monoclinic Cl₆CoPt in C2/c
functional: r2SCAN+U+rVV10
hole mass (along b): 5.3 m_e
hole mass (at 15° from c): 5.5 m_e
hole mass (at 15° from the normal to the bc plane): 7.8 m_e

trigonal Cu₃RbSe₂ in P3̄m1
functional: r2SCAN+rVV10
hole mass (in the ab plane): 0.67 m_e
hole mass (along c): 1.5 m_e

tetragonal AgInTe₂ in P4̄m2
functional: r2SCAN+rVV10
hole mass (in the ab plane): 0.41 m_e
hole mass (along c): 0.52 m_e

monoclinic LaRbSe₄Ti in P2₁/m
functional: r2SCAN+rVV10
hole mass (along b): 0.45 m_e
hole mass (at 21° from [10−1]): 1.7 m_e
hole mass (at 4° from [101]): 7.8 m_e

KNa2CrF6 in P21/c
functional: r2SCAN+U
hole mass (at 3° from a): 19 m_e

hexagonal LiRaSb in P6₃/mmc
functional: r2SCAN+rVV10
hole mass (in the ab plane): 0.49 m_e
hole mass (along c): 0.60 m_e

monoclinic P₆Sb₄Se₁₈ in P2₁/c
functional: r2SCAN+rVV10
hole mass (along b): 1.4 m_e
hole mass (at 31° from the normal to the bc plane): 2.1 m_e
hole mass (at 12° from [10−1]): 4.0 m_e

monoclinic FNaO₄SZn in C2/c
functional: r2SCAN
hole mass (at 5° from the normal to the ab plane): 2.4 m_e
hole mass (along b): 4.3 m_e
hole mass (at 5° from a): 6.8 m_e

monoclinic F₆KRb₅ in C2/m
functional: r2SCAN
hole mass (at 2° from [10−1]): 3.6 m_e
hole mass (along b): 18 m_e
hole mass (at 2° from [101]): 18 m_e

monoclinic Fe₃O₁₂Te₄ in P2₁/c
functional: r2SCAN+U
hole mass (along b): 2.0 m_e

triclinic Cr(C₃H₆O)₂(SCN)₂ in P1̄
functional: r2SCAN+rVV10
hole mass (along a): 1.8 m_e

orthorhombic KPdRbSe₂ in Imm2
functional: r2SCAN+rVV10
hole mass (along a): 0.74 m_e
hole mass (along b): 2.3 m_e
hole mass (along c): 27 m_e

orthorhombic Ba₅Br₂Ge₂ in Cmce
functional: r2SCAN+rVV10
hole mass (along c): 0.45 m_e
hole mass (along b): 0.47 m_e
hole mass (along a): 3.0 m_e

tetragonal FeLaO₄Ra in I4mm
functional: r2SCAN+U
hole mass (in the ab plane): 0.55 m_e

orthorhombic F₆KRhZn in Imma
functional: r2SCAN
hole mass (along b): 1.9 m_e
hole mass (along a): 26 m_e

monoclinic PRuS in P2₁/c
functional: r2SCAN
hole mass (at 8° from a): 0.37 m_e
hole mass (along b): 1.4 m_e
hole mass (at 8° from the normal to the ab plane): 4.2 m_e

orthorhombic CrRb₂Se₂ in Ibam
functional: r2SCAN+rVV10
hole mass (along c): 4.5 m_e
hole mass (along a): 10 m_e

hexagonal MgNa₆S₄ in P6₃mc
functional: r2SCAN
hole mass (in the ab plane): 4.7 m_e
hole mass (along c): 0.72 m_e

monoclinic double perovskite Ba₂NbNdO₆ in C2/m
functional: r2SCAN
hole mass (at 24° from c): 2.8 m_e
hole mass (at 24° from the normal to the bc plane): 3.4 m_e
hole mass (along b): 5.0 m_e

tetragonal CrCuO₆Ta in P4₂nm
functional: r2SCAN+U
hole mass (in the ab plane): 1.9 m_e
hole mass (along c): 6.2 m_e

orthorhombic Ca₃PSb in Pnma
functional: r2SCAN+rVV10
hole mass (along b): 0.44 m_e
hole mass (along a): 0.88 m_e
hole mass (along c): 1.7 m_e

AgSn2BrCl4 in C2/m
functional: r2SCAN+rVV10
hole mass (at 22° from [101]): 0.73 m_e
hole mass (along b): 0.84 m_e
hole mass (at 3° from [10−1]): 1.4 m_e

NaGaBr3 in P21/m
functional: r2SCAN+rVV10
hole mass (at 10° from c): 1.5 m_e
hole mass (along b): 8.7 m_e
hole mass (at 10° from the normal to the bc plane): 14 m_e

triclinic C₉H₈MnO₈ in P1̄
functional: r2SCAN+rVV10
hole mass (along c): 4.1 m_e

trigonal BaO₆PdU in P3̄1c
functional: r2SCAN
hole mass (in the ab plane): 1.9 m_e
hole mass (along c): 1.6 m_e

tetragonal AuCs₅I₄ in I4/m
functional: r2SCAN+rVV10
hole mass (in the ab plane): 29 m_e
hole mass (along c): 1.2 m_e

orthorhombic CuLa₂S₅Y in Pnma
functional: r2SCAN
hole mass (along a): 1.8 m_e
hole mass (along b): 2.2 m_e
hole mass (along c): 3.8 m_e

Sr3Sc2O5Br2 in I4/mmm
functional: r2SCAN+rVV10
hole mass (in the ab plane): 1.3 m_e

triclinic K₄P₂PtS₈ in P1̄
functional: r2SCAN+rVV10
hole mass (at 6° from b): 2.6 m_e
hole mass (at 8° from c): 4.9 m_e
hole mass (at 7° from the normal to the bc plane): 13 m_e

Rb3Cd2MnF9 in P-3m1
functional: r2SCAN+U
hole mass (in the ab plane): 2.3 m_e
hole mass (along c): 4.7 m_e

C10H17N5O5 in P21
functional: r2SCAN+rVV10
hole mass (along b): 1.2 m_e

FeBAs2O6 in C2/c
functional: r2SCAN+U+rVV10
hole mass (at 20° from a): 3.2 m_e
hole mass (along b): 6.6 m_e
hole mass (at 20° from the normal to the ab plane): 10 m_e